HSE06 run on interstitial-type Cu defect near the boundary of a SiO2 layer on Si3N4, 0.5 Å into the amorphous SiO2 from interface 2, bonded to 2 N + 2 O at charge +2, bonded to 1 N + 1 O + 2 Si at charge -1 (remark: one site in one model; one charge is only metastable; its depth differs with its charge; this method missed its lab check; includes rebonding) finished: ε_vert(+2→+1) − E_VBM(a-Si3N4) = 1.03 eV, Franck-Condon relaxation energy in charge state +1 after the vertical transition from +2 = 1.33 eV, ΔQ = (Σ mi ΔR_i²)^½ between charge states +2 and +1 = 36.4 amu^½ Å